{"formula": "Pd2MnNaO6", "sg": "Cmcm", "xc": "r2SCAN+U", "volume [Å³/atom]": 13.4}
{"formula": "MgKBr3", "sg": "Pm-3m", "xc": "r2SCAN+rVV10", "volume [Å³/atom]": 29.2}